At the HSE06 level, Cu2GeO3 (space group Cc, No. 9) shows a theoretical minimum direct band gap of 1.634 eV.